Calculations on BaInBi intermetallic (P3m1, No. 156) with r2SCAN+rVV10 shifted to the HSE06 gap yield a n(E ⊥ c) at 589 nm of 4.24 and a c-axis refractive index at 589 nm of 3.45.
Calculations on Li3BiMnO6 (C2) with r2SCAN+U shifted to the HSE06 gap yield a refractive index n for 589 nm light polarised normal to (001) of 2.06, an a-axis refractive index at 589 nm of 2.30 and a refractive index for 589 nm light polarised parallel to the b-axis of 2.34.
With r2SCAN+rVV10 shifted to the HSE06 gap, we obtain for SrInSe₂ (strontium indium selenide) (P1, No. 1) a n(589 nm) at 14° from the a axis of 2.73, a RI at 589 nm (vibration direction 22° from b) of 2.76 and a RI at 589 nm (41° from the c axis) of 3.01.
Calculations on LiTlAl₂Br₈ (lithium thallium aluminum bromide) (P3̄, No. 147) with r2SCAN shifted to the HSE06 gap with spin–orbit coupling yield a n(E ⊥ c) at 589 nm of 1.92 and a c-axis refractive index at 589 nm of 1.91.
With r2SCAN+rVV10 shifted to the HSE06 gap, we obtain for C₁₆H₂₀O₂S (P1̄, No. 2) a RI at 589 nm (35° from the c axis) of 1.61, a n(589 nm) at 36° from the a axis of 1.77 and a RI at 589 nm (vibration direction 53° from b) of 1.88.
With r2SCAN+rVV10 shifted to the HSE06 gap, we obtain for C₂₆H₃₆B₁₀O₈ (P1̄, No. 2) a n(589 nm) at 26° from the a axis of 1.62, a RI at 589 nm (vibration direction 35° from b) of 1.87 and a RI at 589 nm (24° from the c axis) of 1.89.
Calculations on K-phase YSiO2N (C2/c) with r2SCAN shifted to the HSE06 gap yield a refractive index for 589 nm light polarised parallel to the b-axis of 1.85, a refractive index nearly perpendicular to (100) at a wavelength of 589 nm of 1.85 and a RI at 589 nm (4° from the c axis) of 1.94.
Calculations on Y₂MoSiO₈ (I4̄, No. 82) with r2SCAN shifted to the HSE06 gap yield a n(E ⊥ c) at 589 nm of 2.16 and a c-axis refractive index at 589 nm of 2.04.
With r2SCAN shifted to the HSE06 gap, we obtain for La₂AcPuO₈ (lanthanum actinium plutonium oxide) (P2/m, No. 10) a n(589 nm) at 31° from the a axis of 2.37, a RI at 589 nm (38° from the c axis) of 2.59 and a refractive index for 589 nm light polarised parallel to the b-axis of 2.65.
Calculations on Pr₂Ti₃O₈Cl₂ (Pbcn, No. 60) with r2SCAN shifted to the HSE06 gap yield an a-axis refractive index at 589 nm of 2.12, a refractive index for 589 nm light polarised parallel to the b-axis of 2.10 and a c-axis refractive index at 589 nm of 2.14.
With r2SCAN+rVV10 shifted to the HSE06 gap, we obtain for K5NpS6 (C2/m) a n(589 nm) at 15° from the a axis of 2.61, a RI at 589 nm (35° from the c axis) of 2.63 and a refractive index for 589 nm light polarised parallel to the b-axis of 2.63.
Calculations on C₄H₄N₆S₂ (C2/c, No. 15) with r2SCAN+rVV10 shifted to the HSE06 gap yield a n(589 nm) at 10° from the a axis of 1.76, a refractive index for 589 nm light polarised parallel to the b-axis of 1.89 and a RI at 589 nm (22° from the c axis) of 2.02.